Formula & Symmetry & System & Method & Calculated bandgap [eV] \\
\hline
W2Mo & Fmmm & (001) surface, 20.0 Å film & r2SCAN & 0.00 \\